Simulation summary

Compound; System; Theory; Remark; Result
bare (111) face of copper; "reaction Ru(chd)(CO)3 → Ru(chd)(CO)2* + CO* (Ru(chd)(CO)3 = tricarbonyl(1,3-cyclohexadiene)ruthenium) at a full inhibitor layer of acetylacetone (enol) (bound by Hacac → C5H7O2* + ½ H2; 2.7 per nm²), less one molecule per cell,, 1.48 nm² cell"; r2SCAN+rVV10; the inhibitors move aside, over an unknown barrier; "reacting Ru–C bond distance at the saddle point 2.49 Å; reacting Ru–Cu bond distance at the saddle point 2.66 Å; reacting C–Cu bond distance at the saddle point 1.89 Å"
bare (0001) face of ruthenium; "reaction Ru(tmm)(CO)3 → Ru(tmm)(CO)2* + CO* (Ru(tmm)(CO)3 = tricarbonyl(trimethylenemethane)ruthenium) at a full inhibitor layer of 1,2-ethanedithiol (bound by ethanedithiol → C2H5S2* + ½ H2; 3.2 per nm²), less one molecule per cell,, 1.57 nm² cell"; r2SCAN+rVV10; "an unconfirmed saddle; other bonds change too"; "shorter of the two reacting Ru-C distances at the TS 2.06 Å; longer reacting Ru-C distance at the transition state 3.36 Å; saddle-point distance d_TS between the reacting Ru atoms 3.34 Å"